First-principles data

Compound	Symmetry	Case	Method	Remark	Mean separation of the defect's silicon atom from 3 neighbouring oxygen atoms [angstrom]
monoclinic hafnium oxide	-	silicon-tungsten pair (SiHf–WHf), charge state +2, C1 symmetry	HSE06 at r2SCAN's lattice	-	1.658
monoclinic zirconia	P21/c, no. 14	silicon at the zirconium position (SiZr), charge state 0, C1 symmetry	HSE06 at r2SCAN's lattice	the structure may be metastable in r2SCAN	1.651